First-principles data

Q: What does r²SCAN give for S_Se (next to 1 Se) in lanthanum diselenide (LaSe₂) (space group P2₁/c) (1 out of 16)?
A: The lattice constant a is 8.601 angstrom, the b lattice parameter is 4.284 angstrom, the c-axis lattice parameter is 8.543 angstrom, the average nearest-neighbor distance at the doped site is 2.316 angstrom and the relative change in mean atomic volume is -0.607 %.

Q: What does r2SCAN+rVV10 give for ZrFeH (space group Pmma) (remark: doubtful: the cells may be in different spin or electronic states, so their differences needn't come from the stated change)?
A: The near-Fermi-level density of states (DOS, window half-width ≈ 0.4 eV) is 0.442 states/eV per atom.

Q: What does HLE17 give for the AgAl₃(110) surface (space group P4/nmm) (d_slab = 10.2 Å)?
A: The work function Φ is 5.04 eV.

Task: estimate the r²SCAN result for Sr₂Mg₂GaSn (space group P2₁/m).
Answer: calculated energy gap 0.00 eV

Q: What does HSE12s give for Mn₂CoAl₂B₂ (space group Cmmm)?
A: The calculated energy gap is 0.00 eV.

Q: What does PBEsol give for neutral V_W in WTiSiGe₃ (space group C2) (periodic cell with 36 atoms)?
A: The near-Fermi-level density of states (DOS, window half-width ≈ 0.4 eV) is 0.394 states/eV per atom.

Q: What does PBEsol give for the (100) surface of Hf2Te (space group C2/m) (15.1 Å film)?
A: The near-Fermi-level density of states (DOS, window half-width ≈ 0.2 eV) is 0.764 states/eV per atom.

Task: estimate the rVV10 result for an atomically thin sheet of Sb₄S₂SeTe₃ (space group Cm) (3-layer).
Answer: cleavage energy E_cl 0.54 J m⁻²

Q: What does PBEsol give for Ba₂AuP (space group Fm3̄m)?
A: The enthalpy of formation is -0.89 eV per atom.

Q: What does PBEsol give for Y4BiTe3 (space group I4/mmm) (remark: without LO-TO splitting)?
A: The ω_max(Γ) is 174 cm^-1.

Q: What does MS-B86bl give for an atomically thin sheet of ZrTeS₄ (space group C2/m) (1-layer-thick film)?
A: The IP is 5.92 eV.

Q: What does r2SCAN+rVV10 give for the (001) surface of Ag2Zn8Ga (space group C2/m) (12.7 Å film)?
A: The work function Φ is 4.41 eV.

Q: What does LDA give for Sr₂Au₃Al₄Sb (space group P4̄m2)?
A: The near-Fermi-level density of states (DOS, window half-width ≈ 0.4 eV) is 0.426 states/eV per atom.

Q: What does HSE06 give for Sc substituting for Ca in SrCa2Zn9 (space group C2/m) (1 in 6)?
A: The near-Fermi-level density of states (DOS, window half-width ≈ 0.4 eV) is 0.369 states/eV per atom.

Task: estimate the r²SCAN result for ZrAg4 (space group C2/m).
Answer: lattice constant a 5.139 angstrom, b lattice parameter 14.70 angstrom, c-axis lattice parameter 2.913 angstrom, ρ_calc 9.570 g cm⁻³, average nearest-neighbour interatomic distance 2.886 angstrom and mean interatomic distance between zirconium and its 12 nearest neighbouring atoms 2.969 angstrom

Task: estimate the PET-OMAD-S (machine-learned potential) result for the Ag₅Cu(010) surface (space group Amm2) (d_slab = 4.2 Å).
Answer: surface energy per unit area 1.26 J m⁻²

Q: What does PBEsol give for Co3Ag2Cu3 (space group Cm)?
A: The near-Fermi-level density of states (DOS, window half-width ≈ 0.4 eV) is 1.059 states/eV per atom, the spin polarization near the Fermi level is -68.28 % and the maximum site-projected spin moment is 1.668 μ_B.

Q: What does TM give for neutral V_Zr in ZrNi₅Al₄ (space group P4/mmm) (40-atom supercell, referenced to the pure elements) (remark: doubtful: it includes the strain energy of another functional's geometry)?
A: The E_form is 2.81 eV.

Task: estimate the PBEsol result for the (0001) surface of BaAu3Bi3 (space group P63/m) (9.6 Å film).
Answer: work function Φ 4.03 eV

Q: What does PBEsol give for neutral N_C (next to 3 Hf and 3 V) in Hf₅VC₂N₄ (space group P3m1) (48-atom supercell, referenced to the pure elements) (remark: doubtful: the cells may differ in a second way, such as a distortion that only some of them made, so their differences needn't come from the stated change)?
A: The E_form is -1.71 eV.

Task: estimate the HSE06 result for P substituting for S (site 5 of 6) in Cd2ZnS3 (space group Cm) (1 in 18).
Answer: calculated maximum gap around the Fermi energy 1.270 eV, calculated ε(lowest unoccupied) − ε(highest occupied) 0.873 eV, net magnetic moment of the simulation cell (spin only) 1 μ_B and maximum site-projected spin moment 0.391 μ_B

Q: What does WC give for Sn substituting for P in CaAuP (space group P63/mmc) (1 in 8) (remark: doubtful)?
A: The substitution energy E_sub is 1.17 eV.

Task: estimate the PET-OMAD-S+D3(BJ) (machine-learned potential) result for CdNbVO6 (space group Amm2).
Answer: incompressibility 64 GPa

Q: What does SevenNet-0 (machine-learned potential) give for B substituting for C in V4ZnGeC2 (space group P-6m2) (1 in 8)?
A: The substitution energy E_sub is 0.54 eV.